Simulation summary

Cu2HgSiS4 (I-42m, #121) (carriers: holes, per-atom: 0.1) was studied in r²SCAN, where its logarithmic average frequency of the Eliashberg function α²F(ω) from r2SCAN with 0.1 doped holes per atom equals 13.7 meV.
Ag2HgGeS4 (I-42m) was studied in r²SCAN, where its logarithmic average frequency of the Eliashberg function α²F(ω) from r2SCAN with 0.1 doped holes per atom equals 8.4 meV.
ordered Hg0.25Cd0.75Te (P-43m, #215) was studied in r²SCAN, where its logarithmic average frequency of the Eliashberg function α²F(ω) from r2SCAN with 0.1 doped holes per atom equals 3.7 meV.